With r2SCAN, we obtain for a (100) film of NbMo2Al8 (about 14 Å thick (on the ordered crystal's own axes), with Cu for the outermost Al) a work function Φ of 4.5 eV. With HSE12, we obtain for the (001) surface of NbPtSi (Pnma) (7.4 Å film) a work function Φ of 4.5 eV. With r2SCAN, we obtain for a (101)-oriented WNb₄Si₃ surface (I4/mcm) (9.0 Å film) a work function Φ of 4.1 eV. With SG4, we obtain for the (11-20) surface of MgTi5 (P-6m2) (8.8 Å film) a work function Φ of 3.3 eV.